Computed values

WCo<sub>3</sub>PtFe<sub>3</sub> (P-4m2) was studied in MACE-MPA-0 (machine-learned potential), where its formation energy from the elements equals 0.0 eV/atom.

Within GGA-PBE, HoDy<sub>4</sub>Ni<sub>2</sub>Bi (I4/mcm) is found to have an atomic volume of 25 Å^3/atom.